{"compound": "Cs₂AgF₄", "space_group": "Cmce, #64", "method": "HSE06 with independent particles, at long wavelengths", "long-wave birefringence by independent particles on HSE06's bands": 0.044, "long-wave refractive index by independent particles on HSE06's bands": 1.66}